Computed values

When a Si vacancy decorated with 3 H atoms near the interface of Si<sub>3</sub>N<sub>4</sub> on Si(001) (at a depth of 3.8 Å in the Si from interface 1) is calculated with HSE06 (remark: one site in one model; shallow levels aren't counted), the stable charge with the Fermi level at the VBM of Si is 1 e and the stable charge with the Fermi level at the CBM of Si is -1 e.
We ran r2SCAN on substitutional P on the Si sublattice with added H, close to the interface of SiO<sub>2</sub> on Si(001) (model 3) (at a depth of 3.4 Å in the Si from interface 1) (remark: one site in one model; shallow levels aren't counted) and found that its stable charge with the Fermi level at the VBM of Si is 2 e and its stable charge with the Fermi level at the CBM of Si is 0.00 e.
We ran r2SCAN on interstitial Si near the interface of HfO2/SiO2 on Si(001) (2.2 Å into the amorphous SiO2 from interface 2, the first interface of SiO2 with HfO2, bonded to 4 O at charge +2, bonded to 2 O at charge 0) (remark: one site in one model; shallow levels aren't counted; includes a wider rearrangement of the stack; the defect moves or rebonds away from this site; its depth differs with its charge) and found that its stable charge with the Fermi level at the VBM of Si is 2 e and its stable charge with the Fermi level at the CBM of Si is 0.00 e.
When S-for-Si substitution near the Si<sub>4</sub>O<sub>5</sub>N<sub>2</sub>/Si(001) interface (at a depth of 2.9 Å in the Si from interface 1) is calculated with HISS (remark: one site in one model; shallow levels aren't counted), the stable charge with the Fermi level at the VBM of Si is 2 e and the stable charge with the Fermi level at the CBM of Si is 0.00 e.
When a Si dangling bond (backed by three Si) with B in place of the Si near the interface of Al2O3 on Si(001) (0.9 Å into the Si from interface 1, the upper (001) face of Si against Al2O3) is calculated with HISS (remark: one site in one model; shallow levels aren't counted), the stable charge with the Fermi level at the VBM of Si is 0.00 e and the stable charge with the Fermi level at the CBM of Si is -1 e.
When a Si dangling bond (backed by three Si, a centre of the Pb family) with N in place of the Si near the interface of Si<sub>2</sub>N<sub>2</sub>O on a Si(001) substrate (at a depth of 0.9 Å in the Si from interface 1) is calculated with HISS (remark: one site in one model; shallow levels aren't counted; the defect moves or rebonds away from this site), the stable charge with the Fermi level at the VBM of Si is 2 e and the stable charge with the Fermi level at the CBM of Si is -1 e.
When V_O near the interfaces of an Al<sub>2</sub>O<sub>3</sub>/SiO<sub>2</sub> bilayer on Si(001) (lower Si(001)/a-SiO<sub>2</sub> interface (interface 4), 1.4 Å into the a-SiO<sub>2</sub>, site bonded to 2 Si) is calculated with HISS (remark: one site in one model; shallow levels aren't counted; includes a wider rearrangement of the stack), the stable charge with the Fermi level at the VBM of Si is 2 e and the stable charge with the Fermi level at the CBM of Si is 0.00 e.